Calculated properties

Crystal; Case; Theory; Remark; Hf-O bond length (min) [Å]; Longest Hf–O bond length [Å]; Hafnium–nitrogen bond length [Å]; r(Hf_surf–F_ads) [Å]
aminated m-HfO2(001) surface with bridging NH2 and bridging OH coverages of 3.8 and 3.8 nm⁻², respectively; "surface Hf atom (bonded to 5 O and N, and to F of the adsorbate; 1.3 Å below the adsorbate-free surface's top heavy atom) beside intact adsorbed SiF4, areal coverage of 0.95 per square nanometer"; r²SCAN+rVV10; the surface is metastable, as it has a lower form; 2.07; 2.22; 2.20; 2.24